Calculations on rhombohedral Au2Ga2C3 in R3m with DFT-PBEsol yield a density of electronic states g(E) within roughly 0.2 eV on either side of the Fermi level of 0.405 states/eV per atom.

With DFT (LDA), we obtain for hexagonal ruthenium(IV) sulfide in P6_3/mmc a density of electronic states g(E) within roughly 0.2 eV on either side of the Fermi level of 0.965 states/eV per atom.

With optB88-vdW, we obtain for monoclinic LaZnSn2 in P2_1/m (lattice fixed to that of LaZnGe2) a density of electronic states g(E) within roughly 0.2 eV on either side of the Fermi level of 0.391 states/eV per atom.

With rev-vdW-DF2, we obtain for tetragonal Ni4BiSn2Sb in I4/mmm a density of electronic states g(E) within roughly 0.2 eV on either side of the Fermi level of 0.651 states/eV per atom.

With DFT-PBEsol, we obtain for half-Heusler MgCuSb (under biaxial strain of +3% in the (001) plane, other dimensions fixed) a density of electronic states g(E) within roughly 0.2 eV on either side of the Fermi level of 0.159 states/eV per atom, a ⟨vF⟩ of 6.547 10⁵ m/s, an energy relative to the unstrained structure of 16.92 meV per atom and a direction-averaged in-plane stress σip (positive for tension) of 4.343 GPa.

Calculations on orthorhombic LaNi2Ge in Cmcm ((001) in-plane biaxial strain of -0.8%) with DFT-HSE06 yield a density of electronic states g(E) within roughly 0.2 eV on either side of the Fermi level of 0.569 states/eV per atom.

With DFT-r2SCAN, we obtain for orthorhombic MgMn2NP in Cmcm a density of electronic states g(E) within roughly 0.2 eV on either side of the Fermi level of 0.763 states/eV per atom.

Calculations on Ag5Si3 in C2/m with HSE03 yield a density of electronic states g(E) within roughly 0.2 eV on either side of the Fermi level of 0.292 states/eV per atom.